| Compound | Space group | System | Method | Remark | Result |
|---|---|---|---|---|---|
| amorphous InGaZnO4 | - | Ga atom (bonded to 4 O; 3.40 Å from the defect) at interstitial H (charge -1; as H on metal; nearest metals Ga at 1.7 Å, Zn at 1.7 Å, Ga at 3.0 Å, In at 3.3 Å and Ga at 3.4 Å) | LAK on r²SCAN geometries | such values missed their lab check; a learned potential made the glass; the structure isn't a minimum in HSE06; usually not the lowest form at this charge; the sign means little, as η is near 1 | quadrupole coupling C_Q of ⁷¹Ga 17.0 MHz |
| reaction Si(CF$_3$)Cl$_3$(g) → Si(CF$_3$)Cl$_2$(g) + Cl(g) | - | - | r²SCAN-D4//ωB97X-D3(BJ) | not checked against measurements | bond dissociation energy at 0 K 4.61 eV |
| Mo(110) (clean surface) | - | C atom (in C2H6Al; bonded to 3 H and Al, and to Mo of the surface) of the adsorbed product of the step AlMe3 → AlMe2* + Me*, θ = 0.89 nm⁻² | r²SCAN on r²SCAN+rVV10 geometries | the product may have lower forms | Bader charge of C (ground state) -0.65 e; Bader charge of C (with the core hole, counting its charge) -1.37 e; adsorbate's gain of Bader electrons with the core hole (which overstates the charge transfer) 0.66 |
| the gas-phase dissociation Te(SMe)2 → Te(SMe) + SMe | - | - | ωB97M-V//ωB97X-D3(BJ) | not checked against measurements | bond dissociation energy at 0 K 2.09 eV |
| slab model of the antipolar orthorhombic Pbca HfO$_2$ (100) surface (free-standing, 6 cation layers) | - | orientation given for a 10.0 × 5.2 × 5.0 Å bulk cell, 2×1 slab cell, adsorbate-free | r²SCAN+rVV10 | this method missed its lab check | change from the bulk in the spacing between cation layers 1 and 2 (counted from the surface, mean of both faces) 5.6 %; change from the bulk in the spacing between cation layers 2 and 3 (counted from the surface, mean of both faces) -0.6 %; change from the bulk in the spacing between cation layers 3 and 4 (counted from the surface, mean of both faces) 0.5 % |
| elementary step Zn(C$_2$H$_5$)$_2$* + * → Zn(C$_2$H$_5$)* + C$_2$H$_5$* on Ir(111) | - | - | RPBE//rev-vdW-DF2 | this method puts whole depositions too far uphill | reaction energy (each species adsorbed separately) -1.34 eV |
| adsorbate-free W(110) against non-crystalline Si$_3$N$_4$ with 4.3 NH$_2$ and 4.3 NH per square nanometre | - | initial uptake of tricarbonyl(cycloheptatriene)molybdenum with no inhibitor, at 10 Pa precursor | transition-state theory on optB88-vdW//r²SCAN+rVV10 (no better than guessing on published processes) | r2SCAN+rVV10 missed its lab check on sticking probabilities; first steps on ideal surfaces, not a film's selectivity; one patch of a glass that a learned potential made; the slab has a lower form; this approach missed its lab check on selectivity; uptake on W(110) may be too high | log10 of the uptake rate on W(110) over that on Si3N4 (150 °C) 12.3; log10 of the uptake rate on W(110) over that on Si3N4 (250 °C) 11.0; log10 of the uptake rate on W(110) over that on Si3N4 (350 °C) 10.1 |
| rutile TiO2 | P42/mnm | Al on Ti's site next to a vacancy of O, charge 0, spin 1/2, about C1 symmetry, nucleus: O with 3 Ti at 1.86 to 2.00 Å, 2.0 Å from the atom with the most spin | DD-PBE0 on HSE06 geometries | - | isotropic ¹⁷O hyperfine coupling a 7.35 MHz; axial ¹⁷O hyperfine coupling b (A∥ = a + 2b) -3.98 MHz; net spin on the atom (in its Voronoi cell) 0.016 electrons |
| OH/H-terminated Si(100)-(2×1) (one of each per dimer, all OH on the same side of the dimer row) | - | C atom (in C4F5; bonded to 2 C and F) of reacted hexafluorobutadiene (split into C4F5 (on Si) and F (on Si)), θ = 0.85 nm⁻² | PBEsol ΔSCF on r²SCAN+rVV10 geometries | not checked against measurements; other products may be lower | core-level C 1s binding-energy shift (relative to C bonded to 2 C and F in gaseous C4F6) -2.04 eV |
| wurtzite GaN | P63mc | Ge on N's site, charge 0, spin 1/2, about C1 symmetry, nucleus: Ga with 3 N at 1.95 Å and 1 Ge at 2.24 Å, 2.24 Å from the atom with the most spin | HSE06 | - | quadrupole coupling eQVzz/h of ⁶⁹Ga -11.6 MHz; field-gradient asymmetry η 0.02; net spin on the atom (in its Voronoi cell) 0.001 electrons; net s spin on the atom (in its PAW sphere) -0.004 electrons; net p spin on the atom (in its PAW sphere) -0.006 electrons; net d spin on the atom (in its PAW sphere) 0.004 electrons |
| β-silicon nitride | - | P$_\text{i}$ diffusion, path: the lowest for long-range travel along one line, charge +1 | PBEsol | not checked against measurements | migration barrier 0.28 eV |
| gas-phase reaction BMe3(NMe3) → BMe3 + NMe3 | - | - | a collision-limit estimate on PBE0-D3(BJ) | not checked against measurements; at the collision or kT/h limit | log10 of an upper bound on the high-pressure rate constant in s⁻¹ (200 °C) 13.0; log10 of an upper bound on the high-pressure rate constant in s⁻¹ (300 °C) 13.1 |